Computed values

Ag₂GeTe₃ (#36) | r²SCAN+rVV10 and r²SCAN | polaronic hole mass 0.35 m0
FeCo₄ (#139) | r²SCAN + SOC | magnetocrystalline anisotropy coefficient -0.17 MJ/m³ | magnetocrystalline energy -0.012 meV per magnetic atom